DFT results

Within r²SCAN, MgZnHfO4 (space group No. 74) is found to have a formation energy of -2.9 eV per atom.